1. orthorhombic C3H3S2Br [Cmcm, no. 63]: r²SCAN+D4 volumetric mass density 2.11 g/cm3, energy above the lowest-energy combination of other phases 141 meV atom⁻¹
2. triclinic Mn7 O12 [P-1, no. 2]: r²SCAN+U maximum on-site magnetic moment 4.02 μ_B, saturation magnetisation μ_0M_s 0.00 T, energy of the lowest non-ferromagnetic order relative to the ferromagnetic state -10.2 meV per magnetic atom